{"compound": "Be-doped rock-salt MgO (4 Be replacing Mg in 16 formula units)", "system": "single SQS, zero stress, space group P1, pseudocubic axes with a ≤ b ≤ c", "method": "DFT-LDA", "remark": "not checked against measurements; includes local shifts around the defects", "mean Mg polar displacement ⟨u_a⟩ [angstrom]": 0.043, "site-averaged Mg polar displacement δ_b [angstrom]": 0.047, "site-averaged Mg polar displacement δ_c [angstrom]": 0.068, "P_ionic from formal oxidation states [μC/cm2]": 49.7}